In$_4$AgAu (space group P4/mmm, #123), Cd$_{Ag}$, 1 out of 4 | PBEsol (remark: doubtful) | density of states within about 0.4 eV of the Fermi energy 0.337 states/eV per atom
Ti$_5$HfC$_3$N$_3$ (space group P4mm, #99), neutral Vac$_{Hf}$, 48-atom simulation cell, with respect to the elemental phases | WC (remark: doubtful: it includes the strain energy of another functional's geometry) | defect formation enthalpy ΔH$_f$ 6.67 eV
Pt$_3$CaP (space group Pm, #6), neutral Vac$_{Pt}$ (9-fold site), 30-atom simulation cell, with respect to the elemental phases | optB88-vdW (remark: doubtful: it includes the strain energy of another functional's geometry) | defect formation enthalpy ΔH$_f$ 1.10 eV
Pt3Se4Te2 (space group Cm), sheet, 2 layers | rVV10 (remark: doubtful: the gap is so narrow that the bands may be crossed or inverted) | computed minimum direct band gap 0.153 eV